Q: What does B2GP-PLYP-D3(BJ)//ωB97X-D3(BJ) give for the gas-phase dissociative electron attachment e⁻ + S(OH)(OtBu) → S(OtBu) + OH⁻ (remark: not checked against measurements)?
A: The thermochemical onset at 0 K is 1.25 eV.

Task: estimate the ωB97M-V//ωB97X-D3(BJ) result for the gas-phase dissociative ionization e⁻ + TiH(iPr)3 → TiH(iPr)2⁺ + iPr + 2 e⁻ (remark: not checked against measurements).
Answer: thermochemical onset at 0 K 7.95 eV

Task: estimate the CCSD(T)//ωB97X-D3(BJ) result for the gas-phase ion-pair formation e⁻ + HfCp(NMe2) → Hf(NMe2)⁺ + Cp⁻ + e⁻ (remark: not checked against measurements; spin-contaminated).
Answer: thermochemical onset at 0 K 8.29 eV

Q: What does B2GP-PLYP-D3(BJ)//ωB97X-D3(BJ) give for the gas-phase dissociative electron attachment e⁻ + MnCp(CO)(NCMe) → MnCp(NCMe)⁻ + CO (NCMe: acetonitrile) (remark: not checked against measurements; a ground state's spin is unsure; spin-contaminated; an electronic state is unsure)?
A: The thermochemical onset at 0 K is 0.52 eV.

Q: What does ωB97M-V//ωB97X-D3(BJ) give for the gas-phase dissociative electron attachment e⁻ + Te(NHMe)(NEtMe) → Te(NHMe) + NEtMe⁻ (remark: not checked against measurements)?
A: The thermochemical onset at 0 K is 1.19 eV.

Task: estimate the r2SCAN-D4//ωB97X-D3(BJ) result for the gas-phase dissociative electron attachment e⁻ + Ti(GeH3)(NMe2)3 → Ti(GeH3)(NMe2)2⁻ + NMe2 (remark: not checked against measurements).
Answer: thermochemical onset at 0 K 2.72 eV

Task: estimate the PBE0-D3(BJ)//ωB97X-D3(BJ) result for the gas-phase dissociative electron attachment e⁻ + SiCpF3 → SiCpF2⁻ + F (remark: not checked against measurements).
Answer: thermochemical onset at 0 K 4.57 eV

Q: What does PBE0-D3(BJ)//ωB97X-D3(BJ) give for the gas-phase dissociative electron attachment e⁻ + Zr(GeH3)(NMe2)3 → Zr(NMe2)3⁻ + GeH3 (remark: not checked against measurements)?
A: The thermochemical onset at 0 K is 2.81 eV.

Task: estimate the PBE0-D3(BJ)//ωB97X-D3(BJ) result for the gas-phase dissociative electron attachment e⁻ + Co(CO)(NO)(thf) → Co(NO)(thf)⁻ (as loosely held pieces) + CO (thf: tetrahydrofuran) (remark: not checked against measurements).
Answer: thermochemical onset at 0 K 1.31 eV

Q: What does B2GP-PLYP-D3(BJ)//ωB97X-D3(BJ) give for the gas-phase dissociative ionization e⁻ + Co(vtms)(CO)2(NO) → Co(vtms)(CO)(NO)⁺ (rearranged) + CO + 2 e⁻ (vtms: vinyltrimethylsilane) (remark: not checked against measurements)?
A: The thermochemical onset at 0 K is 8.70 eV.

Task: estimate the CCSD(T)//ωB97X-D3(BJ) result for gas-phase NH3⁺ formation via e⁻ + TiF4(NH3) → TiF4 + NH3⁺ + 2e⁻ (remark: not checked against measurements).
Answer: thermochemical onset at 0 K 10.94 eV

Q: What does CCSD(T)//ωB97X-D3(BJ) give for the gas-phase dissociative ionization e⁻ + TiCl3(OEt) → TiCl2(OEt) + Cl⁺ + 2 e⁻ (remark: not checked against measurements; some of this molecule's thresholds have a large triples correction)?
A: The thermochemical onset at 0 K is 17.02 eV.